Calculated properties

Calculations on CaMgMo₂O₈ (space group No. 89) with DFT (PBEsol) (remark: doubtful: the cell and its end members may not have kept one structure) yield a mixing energy relative to CaMoO₄ and MgMoO₄ in the P4/nbm structure of 16.95 meV atom⁻¹.
Calculations on Ti_Bi (6-fold site) in Bi₂Se₂ClI (space group No. 156) (on 1 of 8 sublattice sites) with DFT-LDA yield a total spin magnetic moment of the cell of 1.001 Bohr magnetons and a largest on-site spin moment of 0.822 Bohr magnetons.